GeI4 on an otherwise clean Cu(111) surface, coverage 1.14 per nm², reacted: split into GeI (on Cu) and 3 × I (on Cu), 3 Ge-I bonds opened by r2SCAN+rVV10 → Σq_Bader over the original adsorbate atoms -0.93 e, ΔΦ_ads -0.26 eV
electron-induced dipolar dissociation of gaseous SiH(SiH3)2 into H⁻ and Si(SiH3)2⁺ by r2SCAN-D4//ωB97X-D3(BJ) (remark: not checked against measurements) → thermodynamic threshold energy at 0 K 10.30 eV